First-principles data

Calculations on Sc on Al's site next to Ti on Al's site in wurtzite AlN (P63mc) (charge -1, spin 1, about Cs symmetry, nucleus: Al with 4 N at 1.84 to 1.90 Å, 3.18 Å from the atom with the most spin, mean of 2 alike) with hybrid DFT (HSE06) (remark: the isotropic part lacks core polarization) yield a principal ²⁷Al hyperfine value (smallest in size) of 9.07 MHz, a principal ²⁷Al hyperfine value (middle in size) of 9.59 MHz and a principal ²⁷Al hyperfine value (largest in size) of 11.6 MHz.

Calculations on interstitial Ru in alpha-Al2O3 (R-3c) (charge +3, spin 1/2, about C1 symmetry, nucleus: Al with 6 O at 1.85 to 1.99 Å, 3.37 Å from the atom with the most spin, the lower in isotropic coupling's size of 2 such) with hybrid DFT (HSE06) (remark: the isotropic part lacks core polarization) yield a principal ²⁷Al hyperfine value (smallest in size) of 6.59 MHz, a principal ²⁷Al hyperfine value (middle in size) of 6.79 MHz and a principal ²⁷Al hyperfine value (largest in size) of 10.4 MHz.

With hybrid DFT (HSE06), we obtain for Al on Ga's site next to Ti on Ga's site in beta-Ga2O3 (C2/m) (charge 0, spin 1/2, on the Ga site with 6 O at a mean 2.00 Å and the Ga site with 6 O at a mean 2.00 Å, about C1 symmetry, nucleus: Al with 6 O at 1.87 to 2.00 Å, part of the defect, 3.04 Å from the atom with the most spin) (remark: rough, as it's sensitive to the k-mesh; the isotropic part lacks core polarization) a principal ²⁷Al hyperfine value (smallest in size) of 22.5 MHz, a principal ²⁷Al hyperfine value (middle in size) of 22.8 MHz and a principal ²⁷Al hyperfine value (largest in size) of 25.8 MHz.